First-principles data

Calculations on Al₄NiPt₃ in P4/mmm, #123 with MACE-MPA-0 (machine-learned potential) (remark: doubtful: it relaxed to a cell whose proportions differ from the given one's by over 8%) yield a volume of 14.0 Å³/atom.